Simulation summary

Task: estimate the DFT (PBE) result for the Cd5S4Se (11-20) surface (space group R3m) (8.5 Å film).
Answer: mean distance to the closest neighbouring atom 2.518 Å, extent of the slab's atomic coordinates along the surface normal 7.096 Å and shortest interatomic distance d_min 2.486 Å